{"formula": "Mg3ZnO4", "sg": "P4/mmm", "xc": "revPBE", "remark": "doubtful: it includes the strain energy of another functional's geometry", "energy difference ΔE with respect to the R-3m phase [meV per atom]": -1.29}
{"formula": "CuNi3", "sg": "Cmmm", "xc": "SevenNet-0 (machine-learned potential)", "energy difference ΔE with respect to the R-3m phase [meV per atom]": 44.68}